## ordered Zr0.5Ti0.5Co (space group Fm-3m, cubic)
PET-OMat-S (machine-learned potential) results
minimum optical phonon frequency ω_min at the Γ point (imaginary modes negative): 149.8 cm-1

## Tl2BaCd2Se4 (space group C2/m, monoclinic)
r2SCAN results
minimum optical phonon frequency ω_min at the Γ point (imaginary modes negative): 13.33 cm-1

## PuRu2 (space group P63/mmc)
MACE-MPA-0 (machine-learned potential) results
minimum optical phonon frequency ω_min at the Γ point (imaginary modes negative): 17.71 cm-1

## ordered RbZn0.5Cd0.5As (space group P-4m2, tetragonal)
PET-OMat-S (machine-learned potential) results
minimum optical phonon frequency ω_min at the Γ point (imaginary modes negative): 32.69 cm-1

## Cr8N (space group P4_2/mnm, tetragonal)
PET-OMat-S (machine-learned potential) results
minimum optical phonon frequency ω_min at the Γ point (imaginary modes negative): 115.4 cm-1

## CaMnAu2 (space group Fm-3m, cubic)
SevenNet-l3i5 (machine-learned potential) results
minimum optical phonon frequency ω_min at the Γ point (imaginary modes negative): 49.88 cm-1

## Pu4BiP3 (space group Pm-3m, cubic)
PET-OMat-S (machine-learned potential) results
minimum optical phonon frequency ω_min at the Γ point (imaginary modes negative): 38.95 cm-1

## Li2HCl (space group R-3m, rhombohedral), (0001)-plane biaxial strain: +1%
PBEsol results
minimum optical phonon frequency ω_min at the Γ point (imaginary modes negative): 224.5 cm-1